DFT results

tetragonal Mg4HgAl2Te8 (space group I-4m2) (carriers: electrons) was studied in HSE06, where its minimum eigenvalue of the electron effective mass tensor at the HSE06 level equals 0.16 m_0, its maximum eigenvalue of the electron effective mass tensor at the HSE06 level equals 0.20 m_0, its assured conduction-band density of states effective mass at the HSE06 level equals 0.16 m_0, its HSE06 conduction-band complexity factor equals 0.9, its assured n-type complexity factor calculated with the HSE06 hybrid functional equals 0.9 and its minimum vertical separation between the two lowest conduction bands near the CBM (HSE06) equals 0.57 eV.
Within HSE06, triclinic PbHg3CdZn4Sn3O16 (space group P1) (carriers: electrons) is found to have a minimum eigenvalue of the electron effective mass tensor at the HSE06 level of 0.20 m_0, a maximum eigenvalue of the electron effective mass tensor at the HSE06 level of 0.22 m_0, an assured conduction-band density of states effective mass at the HSE06 level of 0.20 m_0, a HSE06 conduction-band complexity factor of 1, an assured n-type complexity factor calculated with the HSE06 hybrid functional of 1 and a minimum vertical separation between the two lowest conduction bands near the CBM (HSE06) of 2.68 eV.
monoclinic Tl2Ge2O7 (space group P2_1/c) (carriers: electrons) was studied in HSE06, where its minimum eigenvalue of the electron effective mass tensor at the HSE06 level equals 0.22 m_0, its maximum eigenvalue of the electron effective mass tensor at the HSE06 level equals 0.25 m_0, its HSE06 electron DOS mass equals 0.23 m_0, its assured conduction-band density of states effective mass at the HSE06 level equals 0.23 m_0, its HSE06 conduction-band complexity factor equals 1 and its assured n-type complexity factor calculated with the HSE06 hybrid functional equals 1.
Within HSE06, orthorhombic Mg3Zn3In2N2S6 (space group Pca2_1) (carriers: electrons) is found to have a minimum eigenvalue of the electron effective mass tensor at the HSE06 level of 0.18 m_0, an assured conduction-band density of states effective mass at the HSE06 level of 0.40 m_0, a HSE06 conduction-band complexity factor of 1.5, an assured n-type complexity factor calculated with the HSE06 hybrid functional of 1.5, a minimum vertical separation between the two lowest conduction bands near the CBM (HSE06) of 1.78 eV and a minimum direct CB1–CB2 splitting near the CBM (HSE06, up to 5 eV) of 1.78 eV.